Computed values

| formula | system | method | remark | E_B(Zr 3d5/2) − E_B(substrate Zr 3d5/2) [eV] |
|---|---|---|---|---|
| clean monoclinic ZrO2(-111) surface | surface Zr atom (bonded to 6 O, and to Cl of the adsorbate; 1.3 Å below the adsorbate-free surface's top heavy atom; one of 4 alike) beside reacted SiHCl3 (split into Cl2HSi (on O and Zr) and Cl (on Zr)), coverage 0.75 per nm² | HSE06 ΔSCF on r2SCAN+rVV10 geometries | its lab check passed, but had no case like this; other products may be lower; less sure for a transition metal in a compound | 0.09 |